Computed values

Si(001)-(2×1) surface terminated with hydrogen except at the reaction site, band of the antisymmetric deformation of GeH3 bonded to Ge (2 modes per cell) at the reacting site after the step Ge2H6(g) → Ge2H5* + H* (at the two atoms of one dimer (bare Si and bare Si)), 2.4 nm² cell by r2SCAN+rVV10 (remark: the product may have lower forms) → lowest harmonic frequency in the band 879 cm⁻¹, harmonic frequency ω of the band's highest-frequency mode 883 cm⁻¹